Simulation summary

- KIrP in P4/nmm: r²SCAN+rVV10 EFG V_zz (Ir) 8.77 ×10²¹ V/m², Ir quadrupolar asymmetry parameter η_Q 0.00
- Ca6SnO8 in Fm-3m, free holes: HSE06 + SOC max. power factor/τ (T = 300 K) 30 ×10¹⁰ W/(m K² s), max. power factor/τ (T = 600 K) 44 ×10¹⁰ W/(m K² s), max. power factor/τ (T = 900 K) 44 ×10¹⁰ W/(m K² s)
- Ti6O in Cmmm: DFT-r2SCAN mean atoms-in-molecules (AIM) charge on Ti 0.25 e
- Fe7B3 in P6_3mc: r²SCAN + SOC μ_orb of B (spins ∥ c) -0.002 μB, m_L(B) with spins along the a direction -0.002 μB